r²SCAN+rVV10 run on CdGe6Te7 in R3m finished: ΔH_f = -0.08 eV per atom
r²SCAN+U+rVV10 run on VWCl6 in P-31m finished: ΔH_f = -1.24 eV per atom
DFT (r2SCAN) run on tetragonal BeMgS2 in P41212 finished: ΔH_f = -1.36 eV per atom
DFT (r2SCAN) run on B2 W0.5Mo0.5 in Pm-3m finished: ΔH_f = -0.01 eV per atom
DFT (r2SCAN) run on cristobalite-type BPO4 in I-4 finished: ΔH_f = -2.48 eV per atom
DFT (r2SCAN) run on TaON in I41md finished: ΔH_f = -2.11 eV per atom
r²SCAN+rVV10 run on orthorhombic V2BaO6 in Ccce finished: ΔH_f = -2.82 eV per atom [measured: V2BaO6 (C222): formation enthalpy -2282 kJ/mol, or -2.6279 eV/atom (298 K)]
DFT (r2SCAN) run on Sc4As2Se3 in C2/m, no spin finished: ΔH_f = -1.73 eV per atom
r²SCAN+rVV10 run on orthorhombic GaHg3CuTe5 in C2221 finished: ΔH_f = -0.21 eV per atom
r²SCAN+rVV10 run on orthorhombic SrBa2KPOTe in Imm2 finished: ΔH_f = -1.83 eV per atom
DFT (r2SCAN) run on CoRu3Sb9Te3 in R-3 finished: ΔH_f = -0.26 eV per atom
DFT (r2SCAN) run on Li3CuS8 in P21/c finished: ΔH_f = -0.50 eV per atom
DFT (r2SCAN) run on orthorhombic V4C2P in Cmcm finished: ΔH_f = -0.72 eV per atom
hybrid DFT (HSE06) run on monoclinic Mn3GeO8 in C2/m finished: ΔH_f = -1.64 eV per atom
r²SCAN+rVV10 run on scheelite-type HfGeO4 finished: ΔH_f = -2.90 eV per atom
hybrid DFT (HSE06) run on CaLa2Ga4As4O2 in P-3m1 finished: ΔH_f = -1.50 eV per atom
DFT (r2SCAN) run on hexagonal WTaN2 in P63/mmc finished: ΔH_f = -0.77 eV per atom
r²SCAN+U run on orthorhombic WVO5 in Pmn21 finished: ΔH_f = -2.26 eV per atom
DFT (r2SCAN) run on cubic NbAlBa2O6 in Fm-3m finished: ΔH_f = -3.23 eV per atom
DFT (r2SCAN) run on rhombohedral LiSbTeSe in R3m finished: ΔH_f = -0.60 eV per atom
r²SCANh run on monoclinic MoTi2ZnO8 in P2/c finished: ΔH_f = -2.66 eV per atom
r²SCAN+rVV10 run on monoclinic ordered TaNb2Ga0.5Al1.5 in P21 finished: ΔH_f = -0.32 eV per atom
DFT (r2SCAN) run on BaWO4 in I41/amd finished: ΔH_f = -2.83 eV per atom [measured: BaWO4 (I41/a): formation enthalpy -1703 kJ/mol (298 K)]
DFT (r2SCAN) run on orthorhombic KGa2N5 in Cmc21 finished: ΔH_f = -0.32 eV per atom